First-principles data

ωB97M-V//r2SCAN+rVV10 run on clean m-HfO₂(-111), reaction Hf(CF3COO)4* + 4 H* (on O) → Hf vacancy holding 4 H + Hf(CF3COO)4(g) at a top Hf atom (originally bonded to 6 O), 1.31 nm² cell (remark: not checked against measurements; a state may be metastable) finished: E_des of the etch product = 7.20 eV
r2SCAN-D4/SMD//B3LYP-D4 with 12 explicit outer waters run on aqueous half-reaction [RuF(OH)(H2O)4]²⁺ + H⁺ + e⁻ ⇌ [RuF(H2O)5]²⁺ (remark: the method's mean absolute error on like measurements is 0.30 V) finished: standard reduction potential E° versus the standard hydrogen electrode = 0.63 V
binary-encounter-Bethe (BEB) theory on Hartree-Fock orbitals with an ωB97M-V threshold run on gaseous Ti(tBu)Cl3, name: (tert-butyl)trichlorotitanium (remark: not checked against measurements; Hartree-Fock's electronic state may differ from DFT's) finished: total EI cross section (70 eV) = 22.0 Å², total EI cross section (100 eV) = 21.5 Å², total EI cross section (200 eV) = 17.0 Å², total EI cross section (500 eV) = 9.97 Å², total EI cross section (1000 eV) = 6.04 Å²
HSE06-D3(BJ)//r2SCAN+rVV10 with a ωB97M-V cluster correction run on β-Si₃N₄(0001) functionalized with 6.0 NH₂ and 6.0 NH per square nanometer, reaction N-SiH2(NEt2)* + H → N-SiH(NEt2)* + H2 (hydrogen abstraction by a radical; following N-H* + SiH2(NEt2)2 → N-SiH2(NEt2)* + HNEt2; the grafted Si is bonded to one NH of the surface), 1.50 nm² cell (remark: not checked against measurements; no saddle was found) finished: overall E_a (max. rise from any state to a later state, incl. desorption) = 0.06 eV
r2SCAN run on amorphous ternary oxide containing indium and zinc in a mole ratio of 1 to 1, O atom (bonded to 4 Zn; 3.16 Å from the defect) at interstitial H (charge -1; as H on metal; nearest metals In at 1.8 Å, Zn at 2.3 Å, Zn at 2.7 Å, Zn at 2.9 Å and Zn at 3.0 Å) (remark: such values missed their lab check; a learned potential made the glass; usually not the lowest form at this charge; includes a lasting rearrangement of the glass) finished: oxygen-17 quadrupolar coupling C_Q = -1.81 MHz, η (EFG) = 0.80
optB88-vdW//r2SCAN+rVV10 run on clean TiN(100) surface, reaction MoCl5 → MoCl4* + Cl* at a full inhibitor layer of bis(dimethylamino)dimethylsilane (bound by SiMe2(NMe2)2 → SiC4H12N* + C2H6N*; 1.1 per nm²), less one molecule per cell,, 1.78 nm² cell (remark: not checked against measurements) finished: transition-state energy referenced to the reactants at infinite separation = -5.41 eV, activation barrier from the adsorbed state = 0.75 eV, shift of the transition-state energy by the inhibitor, inhibited less uninhibited surface, each at its best site = -0.34 eV, ΔE, separated reactants → adsorbed products = -6.47 eV
r2SCAN + Boltzmann transport with a constant mean free path run on Li5Sn2 (R-3m), r2SCAN structure (remark: this method missed its lab check) finished: ordinary low-field Hall coefficient R_H for B ∥ a at 295 K (negative for electrons) = 2.90 ×10⁻¹⁰ m³/C, R_H (ordinary, B → 0, B ∥ c, T = 295 K, negative if electron-like) = 2.27 ×10⁻¹⁰ m³/C, direction-averaged ordinary low-field Hall coefficient R_H at 295 K (negative for electrons) = 2.69 ×10⁻¹⁰ m³/C
r2SCAN+rVV10 run on Ag substituting for Te in free-standing monolayer 2H-MoTe₂ finished: stable charge state at midgap Fermi level = 0.00 e
rev-vdW-DF2 run on SiClF₃(ads) on TiSi₂(021) (C49 structure, Si termination, a < c < b) finished: ΔZPE of adsorption = 0.02 eV, adsorbate net charge from Bader charge analysis = -0.05 e, ΔΦ upon adsorption (1 adsorbate per 1.36 nm²) = 0.02 eV, maximum harmonic vibrational wavenumber of the adsorbate = 962 cm-1
r2SCAN run on monoclinic hafnium oxide, Nᵢ, charge -1, on the O site with 3 Hf at 2.04 to 2.14 Å finished: Bader charge of one O atom 4.3 Å from the defect center = -1.36 e
B2GP-PLYP-D3(BJ)//ωB97X-D3(BJ) run on gaseous SiHFI, name: fluoroiodosilyl radical finished: adiabatic ionization energy = 7.68 eV
HSE06 run on C (Fd-3m), Ge on C's site, in its lowest form at each charge finished: relaxation volume of the defect with charge 0 = 10.8 Å³, formation energy sensitivity to equibiaxial tensile strain in the (001) plane for the defect with charge 0, ∂E_form/∂ε = -560 meV/%, slope of defect formation energy vs. axial tensile strain, uniaxial stress in the [110] direction, q = 0 = -277 meV/%
LAK ΔSCF on r2SCAN geometries run on amorphous In-Ga oxide (In:Ga = 1:1), In atom (neighbours O at 2.08, 2.15, 2.16, 2.24, 2.25 and 2.31 Å; nearest metal In at 3.17 Å), defect-free, quenched sample 3 (remark: not checked against measurements; a learned potential made the glass) finished: In 3d binding energy relative to the average for indium in the defect-free film = -0.13 eV
PBEsol ΔSCF on r2SCAN+rVV10 geometries run on bare Mo(110) surface, C atom (bonded to 2 H, N and C) of intact adsorbed BuNH2, coverage 0.89 per nm² (remark: its lab check passed, but had no case like this) finished: E_B(C 1s) (E_F = 0, calibrated to one experimental line) = 285.99 eV
PBEsol run on NiAs-type CuSn (P63/mmc) (remark: not checked against measurements) finished: product of bulk resistivity and electron mean free path for current along a, with constant mean free path = 8.52 ×10⁻¹⁶ Ω m², product of bulk resistivity and electron mean free path for current along c, with constant mean free path = 10.1 ×10⁻¹⁶ Ω m², directionally averaged resistivity–mean free path product, constant-λ approximation = 8.99 ×10⁻¹⁶ Ω m²
PBE0-D3(BJ)//ωB97X-D3(BJ) run on gas-phase dissociative ionization e⁻ + MnMe(CO) → Mn(CO)⁺ + CH3 + 2 e⁻ (remark: not checked against measurements; a structure keeps a stray imaginary mode) finished: 0 K thermochemical threshold energy = 9.05 eV